Calculations on interstitial Na (Na_i) in SnAl2O4 [Ama2] with r2SCAN, against HSE06's band edges yield a donor energy level below the bottom of the conduction band of 1.25 eV and a trap depth of the deepest defect level, relative to the nearest band edge of 1.25 eV.

Calculations on the (100) L12 Tl3Y surface with r2SCAN yield a γ_surf of 0.7 J m-2.

With r2SCAN, we obtain for PtCuPS2 [Cmc21] a shear modulus G of 56 GPa and an elastic modulus of 147 GPa.

With r2SCAN, we obtain for LaGe2 [P6/mmm] (no spin) a ρ_calc of 6.50 g/cm³, a cohesive energy of the solid of 4.60 eV/atom and a N(EF) of 0.687 per eV per atom. As measured, LaGe2 (α-ThSi2 type, I41/amd) has a density of 7.059 g/cm³ (pycnometric).

With r2SCANh, we obtain for Ga24GeSi7C8N24 [Cm] a magnetic moment of 0.0 μB per atom.

Calculations on the (001) InSbSe surface [Pm] with r2SCAN+rVV10 yield an E_vac − E_CBM (semilocal DFT) of 4.23 eV and a semilocal ionisation potential IP = E_vac − EV of 5.26 eV.

With r2SCAN, we obtain for TbBa2SbO6 [Fm-3m] a formation energy per atom of -2.9 eV/atom.

With r2SCAN+rVV10, we obtain for the (201) surface of Ag2GeTe2Se [Cmc21] (remark: perhaps lowered by a distortion) a γ_surf of 0.3 J m-2.

With r2SCAN, we obtain for a neutral Co vacancy in Fe3Co4Al [Im-3m] (Co-rich) a formation enthalpy of 2.0 eV.

With r2SCAN+rVV10, we obtain for defect chalcopyrite Ga2CdTe4 a lowest antisite pair formation energy of 0.33 eV.

Calculations on CuEr2Ge4O12 [P-1] with r2SCAN yield a ρ_calc of 5.91 g/cm³ and an E_compound − E_competing phases of 37 meV/atom.

Calculations on the (001) orthorhombic HfCaO3 surface [Pnma] with r2SCAN yield a valence band maximum below the vacuum level of 6.1 eV.